Calculated properties

rhombohedral ordered Ga0.6Al0.4P0.2As0.8 [No. 160], +1% uniaxial deformation along [0001]; GFN1-xTB (tight binding); energy difference ΔE with respect to the unstrained lattice 0.703 meV per atom; tension-positive uniaxial stress 0.985 GPa
Ba2Sr2Sn3Si5 [Cm], -3% biaxial strain in the (001) plane; DFT-r2SCAN; cell parameter a 12.72 Å; cell length b 4.135 Å; cell length c 13.75 Å; crystallographic density Dx 4.717 g/cm3; average nearest-neighbor distance ⟨dNN⟩ 2.745 Å; minimum first-shell coordination distance d_min of Ba 3.142 Å
trigonal ordered Ga0.75Al0.25N [No. 156]; MACE-MPA-0 (machine-learned potential); lowest Γ-point phonon frequency excluding acoustic modes (imaginary reported as negative) 103.2 cm-1
orthorhombic Na4PdCrO5 [No. 63]; PBE+U; volume 13.3 Å³ per atom
trigonal MgZn2Se3 [No. 156]; DFT-PBEsol; directionally averaged hole effective mass (harmonic mean) 0.275 mₑ
monoclinic TiSiS4 [No. 3]; LDA+U; volume 29.2 Å³ per atom
A15 Nb3Al; DFT-r2SCAN; crystallographic density Dx 7.305 g/cm3; average nearest-neighbor distance ⟨dNN⟩ 2.666 Å; cell parameter a 5.180 Å; average Al-site bond length (12 nearest neighbors) 2.896 Å; vs lab value: density 7.272 g/cm³ (X-ray), a = 5.186 Å (Cr3Si type, annealed)
zinc-blende GaSb [No. 216]; PBE+D4; volume 29.0 Å³ per atom